Simulation summary

crystal  space group  case  theory  remark  result
amorphous indium-gallium oxide (1:5 In:Ga)  -  O atom (bonded to 3 Ga; 3.15 Å from the defect) at an O vacancy with two H 3.9 and 4.1 Å away (charge 0; as two H on metals; the missing O was bonded to 3 Ga; the metals nearest to the vacant site are Ga at 2.1 Å, Ga at 2.1 Å, Ga at 2.8 Å, Ga at 2.9 Å and Ga at 2.9 Å)  LAK on r²SCAN geometries  such values missed their lab check; a learned potential made the glass; includes a lasting rearrangement of the glass  ¹⁷O quadrupolar coupling constant C_Q 4.67 MHz
amorphous indium gallium zinc oxide with an atomic ratio of In:Ga:Zn = 2:3:1  -  Zn atom (bonded to 4 O; 3.91 Å from the defect) at an O vacancy (charge 0; the missing O was bonded to 1 In and 2 Ga; nearest metals Ga at 1.7 Å, Ga at 1.8 Å, In at 2.6 Å, In at 3.2 Å and Zn at 3.5 Å)  HSE06 on r²SCAN geometries  such values missed their lab check; a learned potential made the glass  ⁶⁷Zn NMR quadrupolar coupling parameter C_Q 38.6 MHz
HfF4(-111)  -  reaction Hf(Me2amd)2* + F* + H(Me2amd)(g) → Hf(Me2amd)3* + HF(g) (Me2amd = N,N'-dimethylacetamidinate) at a top Hf atom (originally bonded to 6 F), 1.78 nm² cell  RPBE//r²SCAN+rVV10  not checked against measurements; a state may be metastable  ΔE_uptake of the ligand 2.33 eV
α-cristobalite SiO2(101) with 4.9 single silanols per nm²  -  Ga atom (in ClGa; bonded to Cl, and to 2 O of the surface) of the adsorbed product of the step O-GaCl2* + H → O-GaCl* + HCl (earlier: GaCl3 monomer binds at O-H and loses Cl as HCl), coverage 0.61 per nm²  PBEsol ΔSCF on r²SCAN+rVV10 geometries  its lab check passed, but had no case like this; its calibration, in a metal, may not carry over; the product may have lower forms; about the mean of a spin-split line  Ga 2p3/2 binding energy (referenced to the vacuum level of the adsorbate-free surface, calibrated to one measured line) 1123.95 eV
bare W(110) surface  -  band of the C-H stretch of CH bonded to two C and W (mixed with the C-H stretch of CH bonded to two C and two W; 2 modes per cell) at the reacting site after the step RuCp2 → Ru(C5H5)* + C5H5*, A_cell = 1.1 nm²  r²SCAN+rVV10  the product may have lower forms  average length of the bonds undergoing the stretching vibration 1.085 Å; axial component of the bond's Cartesian interatomic force constant 32.5 eV/Å²
surface reaction NH₃* → NH₂* + H* over Mo(110) in the presence of 2.3 adsorbed acac groups per nm²  -  1.75 nm² cell, acac: acetylacetonate  optB88-vdW//rev-vdW-DF2  the same calculation in rev-vdW-DF2 missed its lab check on clean surfaces' barriers; the layer rearranges into a lower form than its reference; the layer has a lower arrangement that the search missed  reverse activation barrier from the separately adsorbed products 1.54 eV
rutile SnO2  P42/mnm  Rh on Sn's site, charge 0, spin 1/2, about D2h symmetry, nucleus: Sn with 6 O at 2.06 to 2.07 Å, 5.87 Å from the atom with the most spin, mean of 4 alike  hybrid DFT (HSE06)  the isotropic part lacks core polarization  A(¹¹⁹Sn) principal value (smallest in magnitude) 1.99 MHz; intermediate-magnitude principal component of the tin-119 hyperfine interaction 2.18 MHz; largest-magnitude principal value of the ¹¹⁹Sn hyperfine tensor 2.21 MHz
elementary step HCHO* ⟶ CH₂* + O* on a Ru(0001) surface precovered with 2,3-dimethylbutadiene at 1.3 nm⁻²  -  1.59 nm² cell, dmbd: 2,3-dimethylbutadiene  harmonic transition-state theory on RPBE//rev-vdW-DF2  -  decadic logarithm of the forward rate coefficient in s⁻¹ at 200 °C 4.7; decadic logarithm of the forward rate coefficient in s⁻¹ at 300 °C 6.2; decadic logarithm of the forward rate coefficient in s⁻¹ at 400 °C 7.3; log10 of the backward rate constant in site⁻¹ s⁻¹ at 300 °C and unit coverages -4.3
one adsorbed Ti atom on an Nb(100) substrate  -  -  transition-state theory on PBEsol with r²SCAN+rVV10's prefactor  the same calculation in r2SCAN+rVV10 missed its lab check on barriers; functionals disagree on its spin  adatom hop rate per path along the easy diffusion direction at 25 °C 4200 s⁻¹; adatom hop rate per path along the easy diffusion direction at 100 °C 280000 s⁻¹; adatom hop rate per path along the easy diffusion direction at 250 °C 3.2e+07 s⁻¹; adatom hop rate per path along the easy diffusion direction at 400 °C 4.6e+08 s⁻¹
elementary step H₂O* → OH* + H* on the Si-precovered (15.3 per nm²) Si-terminated IrSi(011) surface, axes b < a < c  -  lateral cell area: 1.57 nm²  rev-vdW-DF2  the layer is metastable  transition-state O–H bond length for the bond being broken 1.24 Å; imaginary frequency of the transition state (magnitude, rigid slab) 1069 cm-1; net adsorbate charge at the transition state from Bader analysis -0.40 e; zero-point energy contribution to the forward activation barrier -0.14 eV
AlN (aluminum nitride)  -  Si-Zr pair (Si_Al–Zr_Al), charge 0, spin 1, about C1 symmetry, nucleus: Al with 4 N at 1.84 to 1.91 Å, 3.19 Å from the atom with the most spin  r²SCAN on HSE06 geometries  the sign means little, as η is near 1  e²qQ/h of ²⁷Al 3.22 MHz
rutile TiO2 with 1 Al for Ti and 1 interstitial H in 8 formula units  -  lowest arrangement found, (101) film clamped to the lattice of SnO2, space group P1, the ideal rutile cell's axes  r²SCAN+rVV10  not checked against measurements; for one orientation of the dopants; the film keeps a shear from its dopants' order  lattice constant a 4.810 Å; b-axis lattice constant 4.687 Å; cell parameter along the c axis 2.918 Å
the gas-phase silylation AlCl3 + Si2Cl6 → Al(SiCl3)Cl2 + SiCl4  -  -  CCSD(T)//ωB97X-D3(BJ)  not checked against measurements  reaction enthalpy ΔH_r (298 K) 56.8 kJ/mol
one adsorbed Y atom on an Ni(100) substrate  -  -  RPBE  -  closest Ni separation at the energetically most favourable adsorption site 2.62 Å; height h at the preferred adsorption site, above the top atom of the clean surface 1.91 Å; Bader partial charge at the energetically preferred site 1.32 e; unsigned Hirshfeld spin moment of the adatom in its ground-state adsorption site 0.24 μB
hydroxylated hexagonal La2O3(0001), with 10.0 OH per nm²  -  surface O atom (bonded to 2 La, and to Ti of the adsorbate; level with the adsorbate-free surface's top heavy atom; one of 2 alike) beside the adsorbed product of the step O-H* + O-Ti(NMe2)3* → (O)2Ti(NMe2)2* + HNMe2 (earlier: Ti(NMe2)4 binds at O-H and loses NMe2 as HNMe2), coverage 0.83 per nm²  HSE06 ΔSCF on r²SCAN+rVV10 geometries  its lab check passed, but had no case like this; one of several forms of this termination; the surface is metastable, as it has a lower form; the substrate's O line converged slowly; the product may have lower forms; a little less sure, as it converged slowly  XPS chemical shift of O 1s from the substrate component 1.11 eV
GaN (gallium nitride)  -  As-Li pair (As_N–Li_Ga), charge -1, spin 1/2, about C3v symmetry, nucleus: Ga with 4 N at 1.96 to 1.97 Å, 3.49 Å from the atom with the most spin  DD-PBE0 on HSE06 geometries  -  nuclear quadrupole coupling constant (NQCC) of gallium-69 5.49 MHz; N↑ − N↓ in the atom's Voronoi cell 0.004 electrons